DFT results

- α-cristobalite SiO$_2$(101) slab with a surface F density of 4.9 atoms/nm², C atom (bonded to 3 H and N; one of 2 alike) of intact adsorbed SiMe3(NMe2), adsorbate coverage of 0.61 per nm²: PBEsol ΔSCF on r²SCAN+rVV10 geometries (remark: its lab check passed, but had no case like this) core-level C 1s binding energy (from the vacuum level of the adsorbate-free surface, calibrated to one measured line) 291.88 eV
- bare Si(100) p(2×2) surface with tilted dimers, C atom (bonded to 3 H and C; one of 2 alike) of intact adsorbed acetylacetone (enol), adsorbate coverage of 0.85 per nm²: HSE06 ΔSCF on r²SCAN+rVV10 geometries (remark: at best metastable, as a reacted form is lower) core-level C 1s binding energy (from the vacuum level of the adsorbate-free surface, calibrated to one measured line) 289.70 eV
- bare monoclinic HfO2(-111), C atom (bonded to H and 2 C) of intact adsorbed hexafluoroacetylacetone (enol), coverage 0.76 per nm²: PBEsol ΔSCF on r²SCAN+rVV10 geometries (remark: its lab check passed, but had no case like this; at best metastable, as a reacted form is lower) core-level C 1s binding energy (from the vacuum level of the adsorbate-free surface, calibrated to one measured line) 289.76 eV
- Rh(111) (clean surface), C atom (in C2H6Al; bonded to 3 H and Al) of reacted AlHMe2 (split into C2H6Al (on Rh) and H (on Rh)), adsorbate coverage of 1.01 per nm²: r²SCAN ΔSCF on r²SCAN+rVV10 geometries (remark: its lab check passed, but had no case like this; other products may be lower) core-level C 1s binding energy (from the Fermi level, calibrated to one measured line) 283.27 eV
- Ir(111), with a quarter layer of O in fcc hollows (2×2), C atom (in C9H15Pt; bonded to 2 H and C, and to Ir of the surface) of the adsorbed product of the step Pt(MeCp)Me3 → C9H15Pt* + H* (Pt(MeCp)Me3 dissociates at a C-H bond of the ring's methyl), coverage 0.98 per nm²: r²SCAN ΔSCF on r²SCAN+rVV10 geometries (remark: its lab check passed, but had no case like this; the product may have lower forms) core-level C 1s binding energy (from the Fermi level, calibrated to one measured line) 283.54 eV
- NiAl(110) (clean surface), C atom (bonded to 3 H and N; one of 6 alike) of intact adsorbed HfCp(NMe2)3, adsorbate coverage of 1.08 per nm²: PBEsol ΔSCF on r²SCAN+rVV10 geometries (remark: its lab check passed, but had no case like this; the hole is probably overscreened in this small cell) core-level C 1s binding energy (from the Fermi level, calibrated to one measured line) 285.70 eV
- OH-terminated amorphous Al$_2$O$_3$ (7.2 OH nm⁻²), C atom (bonded to 2 H and 2 C; C-C 1.52 to 1.53 Å) of intact adsorbed butanal, adsorbate coverage of 0.90 per nm²: r²SCAN ΔSCF on r²SCAN+rVV10 geometries (remark: one small patch, and a learned potential made the glass; the surface is metastable, as it has a lower form) core-level C 1s binding energy (from the vacuum level of the adsorbate-free surface, calibrated to one measured line) 291.11 eV
- gaseous 1-dimethylamino-2-propanol (Hdmap), C atom (bonded to 3 H and C), isolated gas-phase molecule: PBEsol ΔSCF on r²SCAN+rVV10 geometries core-level C 1s binding energy (from the vacuum level, calibrated to one measured line) 290.49 eV, core-level C 1s binding-energy shift (relative to C bonded to 4 H in gaseous CH4) -0.35 eV